First-principles data

## Sn3Ir (Cmce)
r2SCAN meta-GGA results
enthalpy of formation: -0.17 eV per atom

## Al4Ga7AgTi4 (P4/mmm), (221) facet
RPBE results
RPBE adsorption energy of H: -0.19 eV

## TcMg16As7N24 (Pm)
r²SCANh results
maximum local magnetic moment: 0.89 μB
μ_0M_s: 0.04 T

## CaBaGe (Pnma)
r2SCAN meta-GGA results
enthalpy of formation: -0.72 eV per atom

## La2NiSi2 (Cmcm)
r2SCAN meta-GGA results
cell volume per atom: 22.6 Å3/atom

## Au (Fm-3m)
r²SCAN+rVV10 results
shear modulus μ: 22 GPa
Young's modulus: 62 GPa
experiment: shear modulus 28.2 GPa (polycrystal), Young's modulus 78 GPa (fcc)

## Nb5CoGa2 (I4/mcm), (001) surface
r2SCAN meta-GGA results
surface energy γ: 2.27 J/m^2

## ThSiC2 (Pbca)
r2SCAN meta-GGA results
ρ: 8.38 g/cc
decomposition energy ΔE_d (compound minus competing phases): 298 meV atom⁻¹
cohesive energy E_c: 6.57 eV per atom

## ZnCN2 (I-42d)
r2SCAN meta-GGA results
ρ: 3.35 g/cc
decomposition energy ΔE_d (compound minus competing phases): -131 meV atom⁻¹
cohesive energy E_c: 4.81 eV per atom

## Hg2AgBS4 (Pmn21), (100) facet
r2SCAN meta-GGA results
surface energy γ: 0.21 J/m^2

## Rb2Sc6Se9 (P-31m)
r2SCAN meta-GGA results
magnetization M: 0.00 μB per atom

## Re3N (P63/mmc)
r2SCAN meta-GGA results
enthalpy of formation: 0.09 eV per atom

## ZnCaNaSiC6 (P3m1)
r2SCAN meta-GGA results
enthalpy of formation: -0.16 eV per atom

## SrCu9Al4 (I4/mcm), (001) surface
r2SCAN meta-GGA results
remark: on (001), next to Cu
r²SCAN barrier height E_b for dissociative chemisorption of gaseous H2: 0.16 eV
energy barrier for H2 dissociation from the molecularly adsorbed state (r²SCAN): 0.24 eV
r2SCAN transition-state energy for H2 dissociation: 0.16 eV
E_FS(H2 dissociation, adjacent fragments, r²SCAN): -0.76 eV

## GaCd2NaTe4 (I-42m)
r²SCAN+rVV10 results
ρ: 5.04 g/cc
cohesive energy E_c: 2.69 eV per atom

## Ag2Nb3AsS6 (Amm2), (100) surface, another cut
r2SCAN meta-GGA results
remark: perhaps lowered by a distortion
surface energy γ: 0.44 J/m^2

## SnZn2SiN4 (Pna21)
HSE06 hybrid DFT results
calculated direct band gap: 2.74 eV
calculated band gap including spin-orbit coupling: 2.69 eV

## Fe3MnPTe2Cl2 (Pc)
r2SCAN meta-GGA results
cell volume per atom: 21.6 Å3/atom

## AlSi3C3N (P3m1), scandium substituting for silicon (Sc_{Si})
the study of a defect (r²SCAN, against HSE06's band edges, with one trapped carrier's self-interaction removed) results
defect formation energy E_f (E_F at midgap, most favorable chemical potentials): 2.87 eV

## Ru3Sr2O8 (C2/m), (100) facet
PET-MAD, on structures that it relaxed and DFT didn't results
remark: on (100), next to O
machine-learned force field (MLFF) energy of side-by-side H2 dissociation products at MLFF-optimized geometries: 1.18 eV

## V3Ni10Zn (C2/m)
r2SCAN meta-GGA results
K_0: 226 GPa

## Cu3Pt2Ta2O12 (Pn-3), (111) surface
r²SCAN+U results
remark: may be polar
surface energy γ: 1.83 J/m^2

## PdSrO3 (P63cm)
HSE06 hybrid DFT results
calculated bandgap: 3.19 eV

## NiCoCrNbO6 (R3)
r²SCAN+rVV10 results
ρ: 5.83 g/cc
decomposition energy ΔE_d (compound minus competing phases): 67 meV atom⁻¹
cohesive energy E_c: 5.86 eV per atom